Simulation summary

TaNb$_{4}$Zn [P4/mmm]; r2SCAN; plasma frequency ω$_{p}$: 5.34 eV; r.m.s. Fermi speed: 4.47 ×10⁵ m/s; figure of merit ρ$_{0λ}$: 8.47 ×10⁻¹⁶ Ω m²; lowest Drude plasma frequency: 3.87 eV; maximum plasma frequency: 5.95 eV; ρ$_{0λ}$ along the best axis: 6.91 ×10⁻¹⁶ Ω m²
Na$_{3}$LiZnFeO$_{6}$ [C2]; r2SCAN+U; formation energy from the elements: -1.5 eV atom⁻¹
Hf$_{2}$Pt$_{2}$InBi [I-42d]; r2SCAN; calculated minimum direct band gap: 0.90 eV; calculated E$_{g}$ (with SOC): 0.80 eV
CsVAt$_{3}$ [P6$_{3}$/mmc]; r2SCAN+rVV10; calculated minimum direct band gap: 2.06 eV; calculated E$_{g}$ (with SOC): 1.86 eV
BaGdAuTe3 [Cmcm]; r2SCAN+rVV10; density-of-states mass of conduction electrons: 1.6 m0; N$_{c}$ at room temperature: 4.9e+19 cm^-3; energy separation to the next conduction band of the same spin: 0.30 eV; effective mass of a hole (m*$_{h}$): 0.40 m0; effective hole mass for density of states calculations: 0.48 m0; valence-band effective DOS at room temperature: 8.3e+18 cm^-3
La$_{5}$Ir$_{19}$P$_{12}$ [P-62m]; r2SCAN; formation energy from the elements: -0.8 eV atom⁻¹
Rb$_{2}$ZnTe$_{2}$ [Ibam]; r2SCAN+rVV10; abs(C$_{Q}$) for Zn: 1.99 MHz; max. NQR freq. (Zn): 0.554 MHz; electric field gradient V$_{zz}$ at Te: -21.9 ×10²¹ V/m²; η$_{Q}$(Te): 0.18
Cs$_{3}$Tb$_{2}$TmS$_{6}$ [C2/m]; HSE06 (remark: 4f levels left out); calculated band gap: 3.0 eV
TlEr$_{2}$Cu$_{3}$S$_{5}$ [Cmcm]; r2SCAN shifted to the HSE06 gap (remark: 4f levels left out); calculated absorption threshold measured from the band-gap energy: 0.39 eV; direct optical absorption onset E$_{onset}$ at 10 μm⁻¹: 3.11 eV; optical absorption coefficient for vertical transitions at a wavelength of 589 nm: 0.00 per μm; ideal PCE at 0.5 μm absorber thickness (direct transitions only): 7.3 %
Rb3KMg2Sn2 [Pm]; r2SCAN; formation energy from the elements: -0.2 eV atom⁻¹
BaNiF$_{5}$ [P2$_{1}$2$_{1}$2$_{1}$]; r2SCAN+U shifted to the HSE06 gap; refractive index n$_{a}$ at 589 nm: 1.73; refractive index n$_{b}$ at 589 nm: 1.68; refractive index n$_{c}$ at 589 nm: 1.74
Ba$_{3}$Sb$_{4}$ [Fdd2]; r2SCAN+rVV10; compression modulus: 31 GPa
Co$_{3}$(PO$_{4}$)$_{2}$·H$_{2}$O [P2$_{1}$/c]; r2SCAN+U; average atomic basin volume of cobalt from Bader analysis: 10.8 Å^3; average atomic basin volume of hydrogen from Bader analysis: 1.6 Å^3; average atomic basin volume of phosphorus from Bader analysis: 2.8 Å^3; average atomic basin volume of oxygen from Bader analysis: 15.2 Å^3
BaSrGa2Ge2 [P63/mmc]; r2SCAN; formation energy from the elements: -0.6 eV atom⁻¹
Cs3Mn2Br8 [R-3m]; r2SCAN+U+rVV10; DOS at E$_{F}$: 0.60 per eV per atom
CuMn$_{2}$(PO$_{4}$)$_{3}$ [P-1]; r2SCAN+U; net magnetic moment μ: 0.0 Bohr magnetons per atom
Ba$_{2}$(CO$_{3}$)F$_{2}$ [Pbcn]; r2SCAN shifted to the HSE06 gap; direct optical absorption onset E$_{onset}$ at 1 μm⁻¹: 7.13 eV; calculated absorption threshold measured from the band-gap energy: 0.28 eV; direct optical absorption onset E$_{onset}$ at 10 μm⁻¹: 8.28 eV; optical absorption coefficient for vertical transitions at a wavelength of 589 nm: 0.00 per μm; ideal PCE at 0.5 μm absorber thickness (direct transitions only): 0.0 %
Ba2SrPt7B2 [R-3m]; r2SCAN; unscreened plasma energy of the conduction electrons: 2.91 eV; minimum unscreened plasma energy over polarizations: 2.16 eV; first (lowest) plasmon energy: 23.40 eV; −ε$_{1}$/ε$_{2}$ at 633 nm: 0.18; solar absorptivity of the opaque material: 44 %; visible transmittance T$_{vis}$ at a film thickness of 10 nm: 30 %
Bi$_{3}$GaO$_{6}$ [Cmc2$_{1}$]; HSE06; calculated minimum direct band gap: 3.87 eV; calculated E$_{g}$ (with SOC): 3.01 eV; calculated minimum direct band gap with spin-orbit coupling: 3.14 eV
LaCo$_{2}$GeSi [I4mm]; r2SCAN; single-crystal elastic constant C11: 215 GPa; single-crystal elastic constant C12: 51.3 GPa; single-crystal elastic constant C13: 77.0 GPa; single-crystal elastic constant C33: 137 GPa; single-crystal elastic constant C44: 87.3 GPa; single-crystal elastic constant C66: 75.6 GPa
Ca$_{2}$GdTaO$_{6}$ [Pc]; r2SCAN; electron m* (∥ b): 4.4 m0; electron effective mass m* along a direction tilted 19° from the reciprocal axis a*: 4.6 m0; m$_{e}$* (19° from [001]): 11 m0
CaCu$_{2}$Au$_{4}$ [I4/mmm]; r2SCAN; abs(C$_{Q}$) for Cu: 2.27 MHz; max. NQR freq. (Cu): 1.13 MHz
BaInSn [P3m1]; r2SCAN; tin 5s occupation number per atom: 1.4; occupied Sn 5s band center relative to the Fermi level: -7.47 eV; tin 5p occupation number per atom: 3.2; occupied Sn 5p band center relative to the Fermi level: -2.27 eV
PtCuAg [I4mm]; r2SCAN; electric field gradient V$_{zz}$ at Cu: -0.13 ×10²¹ V/m²; η$_{Q}$(Cu): 0.00; abs(C$_{Q}$) for Cu: 0.679 MHz; max. NQR freq. (Cu): 0.339 MHz; electric field gradient V$_{zz}$ at Ag: -1.48 ×10²¹ V/m²; η$_{Q}$(Ag): 0.00